Simulation summary

nonpolar orthorhombic Pbcn polymorph of HfO2 at an Si cation fraction of 6.25%, clamped to the polar phase's (001) plane at +3% biaxial strain, in its own lowest orientation, one quasi-random Hf30Si2O64 cell
functional: r2SCAN+rVV10
remark: not checked against measurements
total energy minus that of the monoclinic film: 54.0 meV per formula unit

Si-N bond-breaking reaction in wet etching of silicon nitride by aqueous HF plus H3O⁺ (cluster model Si(OH)3-NHSi(OH)3), 3 further explicit waters, etchant at 1 mol/L, its parts already together, associative path
functional: PBE0-D3(BJ)/SMD//B3LYP-D4
remark: this method missed its lab check
reactant-complex free energy at 25 °C, referenced to the free reactants: 16.2 kJ mol⁻¹
Gibbs free energy of the intermediate (adduct) relative to the separated reactants at 25 °C: -27.4 kJ mol⁻¹
Gibbs energy at 25 °C of the second transition state, where the silicon–nitrogen bond breaks, referenced to infinitely separated reactants: -3.3 kJ mol⁻¹
Gibbs free energy of the product complex relative to the separated reactants at 25 °C: -73.8 kJ mol⁻¹

B1 LaTe
functional: r2SCAN + Boltzmann transport with electron-phonon scattering
remark: this method missed its lab check on Hall coefficients for a constant mean free path; without dispersion, so weakly bound layers or chains may lie too far apart
ordinary R_H at 295 K (low-field limit, negative if electron-like): -3.95 ×10⁻¹⁰ m³/C
phonon-limited Hall mobility μ_H at 295 K: 14 cm²/(V s)

alpha-quartz SiO2, interstitial Pd
functional: HSE06
d_NN(Pd–O) at q = +2: 2.10 angstrom
d_NN(Pd–O) at q = +1: 2.12 angstrom
d_NN(Pd–O) at q = 0: 2.29 angstrom
d_NN(Pd–Si) at q = -1: 2.24 angstrom
d_NN(Pd–Si) at q = -2: 2.24 angstrom

ring cleavage of surface-bound cyclo[C(O)CCHCHCCHCHCH2] to give the open-chain species CCHCHCCHCHCH2CO* on Rh(211)
functional: r2SCAN+rVV10//rev-vdW-DF2
remark: the same calculation in rev-vdW-DF2 missed its lab check; the slab's lower magnetic state isn't used
forward activation barrier from the adsorbed reactant: 0.31 eV

Mg-doped tetragonal (P42/nmc) Hf0.5Zr0.5O2 with Mg on 3.12% of cation sites and compensating vacancies on 1.56% of O sites, stress-free, one quasi-random Zr16Hf15MgO63 cell
functional: LDA
remark: not checked against measurements
min(a_pc, b_pc, c_pc): 5.016 angstrom
intermediate pseudo-cubic cell parameter: 5.017 angstrom
longest pseudocubic lattice parameter: 5.092 angstrom

TaC [Fm-3m], dissolved Ru, rich limits set by the pure elements or spontaneous vacancies, ignoring other compounds
functional: optB86b-vdW on r2SCAN geometries
remark: the same calculation in r2SCAN missed its lab check
equilibrium activation energy Q for diffusion via Ta vacancies in the Ta-rich limit, measured from its lowest-energy site: 7.65 eV
equilibrium activation energy for diffusion by the C vacancy mechanism, relative to its most stable site (Ta-rich limit): 5.07 eV
equilibrium activation energy for diffusion by the Ta vacancy mechanism, relative to its most stable site (C-rich limit): 7.05 eV
equilibrium activation energy Q for diffusion via C vacancies in the C-rich limit, measured from its lowest-energy site: 6.86 eV

α-AlF3(01-12), 5c site, reaction Al* + 3 F* + en(g) → Al vacancy + AlF3(en)(g) (en = ethylenediamine) at a top Al atom (originally bonded to 5 F), 1.92 nm² cell
functional: RPBE//r2SCAN+rVV10
remark: not checked against measurements
overall energy of reaction per atom etched: 1.70 eV

an isolated pair of neutral Mg and Ar atoms, lowest electronic state found, relative to the separate atoms
functional: scalar-relativistic CCSD(T)
remark: not checked against measurements
interatomic potential at 0.9 Å: 94.51 eV
interatomic potential at 1 Å: 67.78 eV
interatomic potential at 1.1 Å: 48.41 eV
interatomic potential at 1.2 Å: 33.90 eV
interatomic potential at 1.3 Å: 23.38 eV
interatomic potential at 1.4 Å: 16.04 eV

atomic O adsorbed on fluorinated bixbyite Y2O3(111), with 3.1 bridging F per nm², coverage 0.52 per nm²
functional: rev-vdW-DF2//r2SCAN+rVV10
remark: not checked against measurements
E_ads (negative for stable adsorption): -3.25 eV
adsorption energy using one-half the total energy of free O2 as the zero: -0.17 eV

AlB2-type MgB2
functional: PBEsol
remark: not checked against measurements
squared Drude plasma frequency (ħω_p)² along a: 52.4 eV²
c-axis Drude plasma energy squared: 47.2 eV²

polar orthorhombic (Pca21) ZrO2 with Y on 3.12% of the cation sites, Sc on 3.12% of the cation sites and compensating vacancies on 1.56% of the O sites, stress-free, one quasi-random Zr30YScO63 cell, lowest unconstrained path found for polarization reversal in 32 formula units
functional: LDA
remark: not checked against measurements
ferroelectric switching barrier: 22.9 meV per formula unit

bare (110) face of GaAs, surface As atom (bonded to 3 Ga, and to Hf of the adsorbate; 0.2 Å below the adsorbate-free surface's top heavy atom; one of 2 alike) beside intact adsorbed HfCl4, coverage 0.74 per nm²
functional: r2SCAN ΔSCF on r2SCAN+rVV10 geometries
remark: its lab check passed, but had no case like this
ΔBE(As 3d5/2) vs. the substrate peak: -0.11 eV
initial-state contribution to the As 3d5/2 core-level shift relative to the substrate peak: -0.24 eV
final-state contribution to the As 3d5/2 core-level shift relative to the substrate peak: 0.13 eV

the reaction SiH2OC(CH3)(CHC(CH3)(O))* → acac* + SiH2* on Ni/Si-terminated NiSi(010) (axes b < a < c), acac: acetylacetonate
functional: r2SCAN+rVV10//rev-vdW-DF2
remark: the same calculation in rev-vdW-DF2 missed its lab check
forward activation barrier from the adsorbed reactant: 0.13 eV

amorphous In-Ga-Zn oxide (In:Ga:Zn = 10:1:1), O atom (bonded to 4 In; 2.87 Å from the defect) at interstitial H (charge -1; as H on metal; nearest metals In at 1.8 Å, In at 2.1 Å, Ga at 2.9 Å, In at 3.6 Å and In at 3.7 Å)
functional: LAK on r2SCAN geometries
remark: such values missed their lab check; a learned potential made the glass; usually not the lowest form at this charge; the sign means little, as η is near 1
¹⁷O quadrupolar coupling constant C_Q: 2.09 MHz

ZnO [P63mc], wurtzite structure, in shear on (10-11) along [-12-10], other stresses relaxed
functional: RPBE
remark: not checked against measurements
γ_eng at τ_peak: 28 %

ZnGaInO4 [P2/m], oxygen divacancy, Ga and Zn ordered in rows, charge 0, on the O site with 2 Ga at 1.88 to 2.15 Å and 2 Zn at 1.97 Å, atom: O with 2 Ga at 1.92 to 1.95 Å and 2 Zn at 2.03 to 2.25 Å, 2.6 Å from the defect
functional: HSE06 ΔSCF on r2SCAN geometries
remark: such values missed their lab check
O 1s core-level shift relative to the same site in the perfect crystal: -0.17 eV
O 1s core-level binding energy shift relative to the average over O sites in the perfect crystal: 0.10 eV

gaseous CH3C(CH2)NC(CH3)NCCH2
functional: PBE0-D3(BJ)
permanent dipole moment: 1.30 D
HOMO energy (E_HOMO): -6.44 eV
computed HOMO-LUMO gap: 5.92 eV
vibrational energy at 0 K: 406.8 kJ mol⁻¹
standard molar entropy S°_m(298 K): 415 J/(mol K)

V–Tc pair (neutral atoms, isolated), lowest electronic state found, relative to the separate atoms
functional: scalar-relativistic CCSD(T)
remark: not checked against measurements
interatomic potential at 0.3 Å: 6742.8 eV
interatomic potential at 0.35 Å: 4498.9 eV
interatomic potential at 0.4 Å: 3131.4 eV
interatomic potential at 0.45 Å: 2250.1 eV
interatomic potential at 0.5 Å: 1651.5 eV
interatomic potential at 0.6 Å: 937.0 eV

single Ta-for-Nb substitution 0.7 Å under the terminating Si plane of NbSi2(10-12)
functional: BEEF-vdW on rescaled rev-vdW-DF2 geometries
remark: the same calculation in rev-vdW-DF2 missed its lab check on pure metals
substitutional formation energy E_form (Ta supplied by solid tantalum, Nb removed to solid niobium): 0.27 eV
energy of segregation from the corresponding site 4.1 Å deep to this site (negative if favorable): 0.07 eV

OH-terminated m-HfO2(-111) (terminal OH: 2.3 nm⁻², bridging OH: 2.3 nm⁻²), C atom (bonded to 3 H and In; one of 2 alike) of intact adsorbed InMe3, coverage 0.76 per nm²
functional: PBEsol ΔSCF on r2SCAN+rVV10 geometries
remark: not checked against measurements
ΔBE(C 1s) vs. C bonded to 3 H and In in InMe3(g): -0.68 eV

gas-phase reaction Zn(NEtMe)2 + HF → ZnF(NEtMe) + HNEtMe
functional: ωB97M-V//PBE0-D3(BJ)
remark: not checked against measurements
heat of reaction at 298 K (ΔH, negative if exothermic): -55.7 kJ mol⁻¹
Gibbs energy change on reaction at 298 K and 1 bar: -67 kJ mol⁻¹
Gibbs energy change on reaction at 500 K and 1 bar: -77 kJ mol⁻¹
Gibbs energy change on reaction at 700 K and 1 bar: -86 kJ mol⁻¹

substitutional N at the O site in a-InGaZnO with In:Ga:Zn = 1:1:2, at an O site originally bonded to Zn at 1.96 Å, Zn at 1.97 Å, Zn at 2.12 Å, In at 2.17 Å
functional: HSE06
remark: a learned potential made the glass; not checked against measurements, and a related check on crystals missed; one site in one model
(-/+) thermodynamic transition level above the valence band edge: 1.18 eV

breaking of the germanium-germanium bond in Ge(GeH3)F2-GeH3 (a molecular model of germanium) by the HF2⁻ ion in water, 3 further explicit waters, etchant at 1 mol/L, associative path
functional: ωB97M-V/C-PCM//B3LYP-D4
remark: this method missed its lab check; the vibrations don't confirm a saddle
Gibbs energy of the second transition state relative to the separated reactants (Ge-F forms, Ge-Ge breaks and H transfer, 25 °C): 121.9 kJ/mol